Simulation summary

According to r2SCAN, Zr2As3Se (space group P4mm) has a Drude plasma frequency of 4.79 eV, a root mean square (RMS) electron velocity on the Fermi surface of 8.88 ×10⁵ m/s, a ρλ of 21.8 ×10⁻¹⁶ Ω m², a lowest plasma frequency ω_p of 1.24 eV, a maximum plasma energy ħω_p of 5.80 eV and a best-axis ρλ of 15.1 ×10⁻¹⁶ Ω m². At the HSE06 level, C13H11NOS (space group P21) shows a calculated E_g of 4.43 eV. According to r²SCAN+rVV10, RhF6 (space group Pnma) has an energy above the convex hull of 0.0 meV per atom, a crystal binding energy relative to isolated atoms of 3.04 eV/atom and a mass density of 4.00 g/cm³. Experiment gives RhF6 (cubic, Im-3m) a density of 3.1 g/cm³ (298 K). At the r²SCAN+rVV10 level, C12H14I6N2 (space group P-1) shows an elastic stiffness constant C44 of 11.1 GPa, an elastic stiffness constant C55 of 3.4 GPa, an elastic stiffness constant C66 of 4.9 GPa, an elastic stiffness constant C14 of 4.5 GPa, an elastic stiffness constant C15 of 2.6 GPa and an elastic stiffness constant C16 of 2.9 GPa. At the r2SCAN level, Ba2Pt5Ge4 (space group Cmce) shows a calculated E_g of 0.00 eV. At the r2SCAN level, Sr2YGaS5 (space group Cmc21) shows a shear elastic modulus of 26.9 GPa, a Young's modulus (Y) of 68.3 GPa, a Poisson coefficient of 0.27, a mass density of 3.79 g/cm³, an incompressibility K of 47.9 GPa and a universal anisotropy index A^U of 0.96. At the r²SCAN+rVV10 level, C24H12Br2O6 (space group P-1) shows an occupation n_4p per Br atom of 5.0 and an occupied Br 4p band center relative to the valence band maximum of -3.14 eV. According to r2SCAN, KH2PO4 (space group P21/c) has a principal EFG component V_zz at the K site of 1.71 ×10²¹ V/m², a quadrupole asymmetry parameter for potassium of 1, a magnitude of e²qQ/h at the K site of 2.49 MHz, a highest zero-field quadrupole resonance frequency of the K nuclei of 1.44 MHz, a principal EFG component V_zz at the P site of -2.75 ×10²¹ V/m² and a quadrupole asymmetry parameter for phosphorus of 0.65. According to r2SCAN, EuAg4Sb2 (space group R-3m) has an average imaginary part of the interband relative permittivity (800–2500 nm) of 9.5. According to r2SCAN, Sr2ErReO6 (space group Fm-3m) has an ε′(633 nm) of 3.5 and an absorptive part ε_2 of the complex permittivity for 633 nm light of 0.05. According to r2SCAN, Ac3Ga6O14 (space group P321) has an atomic volume of 13.7 Å³ per atom. At the r2SCAN level, Ag3Sc2SnSe6 (space group C2/m) shows an Ag 4d projected DOS at the Fermi level (states/eV per Ag atom) of 0.052, a Sc 3d projected DOS at the Fermi level (states/eV per Sc atom) of 0.15, a Sn 5s projected DOS at the Fermi level (states/eV per Sn atom) of 0.47, a Sn 5p projected DOS at the Fermi level (states/eV per Sn atom) of 0.036 and a Se 4p projected DOS at the Fermi level (states/eV per Se atom) of 0.17.